Cu2MgSiTe4 (space group Pmn2_1, No. 31) by r²SCAN+rVV10 -> enthalpy of formation -0.3 eV atom⁻¹
LaThGeSi3 (space group Imm2, No. 44), (001) slab by RPBE -> E_ad of N using RPBE -0.26 eV
barium zinc tungstate (Ba2ZnWO6) (space group Fm-3m, No. 225) by an optimally tuned hybrid with spin-orbit coupling -> calculated energy band gap 4.9 eV
AuMoN2 (space group P63/mmc), (11-20) surface by GGA-PBEsol -> γ_surf 1.9 J m-2
InGaS3 (space group Pnnm, No. 58) by r²SCAN+rVV10 -> shear modulus 18 GPa, modulus of elasticity in tension 47 GPa
CsPt3CdIn4 (space group P-4m2, No. 115) by r²SCAN+rVV10 -> mass per unit volume 9.79 g/cm^3, crystal binding energy relative to isolated atoms 3.91 eV atom⁻¹, D(E_F) 0.34 per eV per atom
MgZnS2 (space group Pna21) by r²SCAN -> bulk modulus B 68 GPa
Y3Cu4Si4 (space group Immm, No. 71), (121) slab by r²SCAN -> E_vac − E_F 3.9 eV